crystal & space group & case & functional & result \\
\hline
monoclinic YCu4Ga8 & No. 12 & v_Cu^0, 26-atom cell & BEEF-vdW & density of states within about 0.4 eV of the Fermi level 0.306 states/eV per atom \\
monoclinic Ba6PdN & No. 12 & - & DFT-PBEsol & density of states within about 0.4 eV of the Fermi level 1.057 states/eV per atom \\
tetragonal ZrAuAl2 & No. 123 & Li_Au, 1 in 8 & DFT-PBEsol & density of states within about 0.4 eV of the Fermi level 0.409 states/eV per atom \\
TaCo6Al & P-6m2 & neutral Ta-on-Co antisite (site 1 of 2), 24-atom cell & N12 & density of states within about 0.4 eV of the Fermi level 1.312 states/eV per atom; spin polarisation near the Fermi level -6.86 %; net spin moment of the cell 3.375 μB; largest spin moment on one atom 0.422 μB \\
monoclinic TaW3S4Se4 & No. 8 & - & GFN1-xTB (tight binding) & density of states within about 0.4 eV of the Fermi level 0.355 states/eV per atom \\
orthorhombic Hf4Ir4Co2Ni2AlGa3 & No. 42 & - & DFT-PBEsol & density of states within about 0.4 eV of the Fermi level 0.534 states/eV per atom; spin polarisation near the Fermi level 8.67 %; largest spin moment on one atom 1.019 μB; energy of mixing from Hf2Ir2CoNiAl2 and Hf2Ir2CoNiGa2 in the P-4m2 structure -1.617 meV/atom \\
tetragonal Y3AgGa12 & No. 123 & v_Y^0 (site 2 of 2), 32-atom cell & SCAN+rVV10 & density of states within about 0.4 eV of the Fermi level 0.360 states/eV per atom \\
orthorhombic Ti2In & No. 63 & Ga_In, 1 in 12 & DFT (LDA) & density of states within about 0.4 eV of the Fermi level 1.152 states/eV per atom \\
rhombohedral MoB3 & No. 166 & P_B, 1 in 24 & DFT-HSE06 & density of states within about 0.4 eV of the Fermi level 0.136 states/eV per atom \\
cubic V6FeIr & No. 200 & - & DFT-PBEsol & density of states within about 0.4 eV of the Fermi level 0.796 states/eV per atom \\
Ta3Ge2 & P4/mbm & neutral Ge vacancy, 30-atom cell & DFT-HSE06 & density of states within about 0.4 eV of the Fermi level 0.360 states/eV per atom \\
orthorhombic VMoSi2Ge2 & No. 39 & - & rSCAN & density of states within about 0.4 eV of the Fermi level 0.326 states/eV per atom \\
anti-CdI2-type Ti2O & No. 164 & - & r²SCAN+D3(BJ) & density of states within about 0.4 eV of the Fermi level 0.347 states/eV per atom \\
tetragonal BaTa4O6 & No. 123 & - & HSEsol & density of states within about 0.4 eV of the Fermi level 0.144 states/eV per atom \\
rhombohedral HfCoNiSi3 & No. 160 & Co_i^0, 24-atom cell & r²SCAN+rVV10 & density of states within about 0.4 eV of the Fermi level 0.321 states/eV per atom \\
hexagonal SrAg3Al2 & No. 191 & La_Sr, 25% La & DFT (LDA) & density of states within about 0.4 eV of the Fermi level 0.502 states/eV per atom \\